We ran transition-state theory on PBEsol with r2SCAN+rVV10's prefactor on a single ruthenium adatom on Cu(111) whose surface layer is a quarter Ir (remark: not checked against measurements; the added element's arrangement is assumed) and found that its hop frequency per pathway in the easiest direction at 25 °C is 490000 s⁻¹, its hop frequency per pathway in the easiest direction at 100 °C is 1e+07 s⁻¹, its hop frequency per pathway in the easiest direction at 250 °C is 3.3e+08 s⁻¹ and its hop frequency per pathway in the easiest direction at 400 °C is 2.3e+09 s⁻¹.
When C migration by the interstitial mechanism in W (Im-3m) (path: the lowest for long-range travel) is calculated with GGA-PBEsol (remark: this method missed its lab check), the migration volume ΔVm = ∂Em/∂P is 1.2 Å3, the minimum ∂Em/∂ε_biax over orientations, (110) plane, tensile strain positive is -77 meV/%, the strain derivative of the migration barrier for biaxial strain in the (110) plane (tensile positive), maximum over orientations is 68 meV/%, the minimum strain derivative of the migration barrier over orientations, uniaxial stress along [100] (tensile strain positive) is -78 meV/% and the largest (most positive) strain coefficient of the migration energy among orientations, under uniaxial tension along [100] is 124 meV/%.